DFT results

Task: estimate the r²SCAN result for monoclinic AcBa2NbO6 (P21, #4).
Answer: energy of formation -3.22 eV per atom

Task: estimate the r²SCAN result for rhombohedral barium monouranate (R-3m, #166).
Answer: energy of formation -3.37 eV per atom
When BaUO4 (Pbcm) is measured, the formation enthalpy is -1997.1 kJ/mol.

Task: estimate the r²SCAN result for tetragonal AlLi2Re (P4/nmm, #129).
Answer: energy of formation -0.15 eV per atom

Task: estimate the r2SCAN+rVV10 result for tetragonal NdPdSb2 (P4/nmm, #129).
Answer: energy of formation -0.94 eV per atom

Q: What does HSE give for hexagonal ordered Sc0.5Al0.5N (P63mc, #186)?
A: The energy of formation is -1.58 eV per atom.

Q: What does r²SCAN give for orthorhombic CrLiNaO4 (Imma, #74)?
A: The energy of formation is -2.05 eV per atom.

Q: What does r2SCAN+rVV10 give for Mn3Rh3PdSn (R3m)?
A: The energy of formation is -0.54 eV per atom.

Q: What does r2SCAN+U+rVV10 give for triclinic Cl6Cs2Fe2O (P-1, #2)?
A: The energy of formation is -1.62 eV per atom.

Q: What does r²SCAN give for orthorhombic B4UV (Pbam, #55) (spin-unpolarized)?
A: The energy of formation is -0.67 eV per atom.

Task: estimate the r²SCAN result for Zr2Cu3Zn2 (R-3m).
Answer: energy of formation -0.20 eV per atom

Task: estimate the GGA-PBE result for trigonal B2NdSZr (P3m1, #156).
Answer: energy of formation -1.07 eV per atom

Task: estimate the r²SCAN result for cubic Fe7Ge (Fm-3m, #225).
Answer: energy of formation 0.03 eV per atom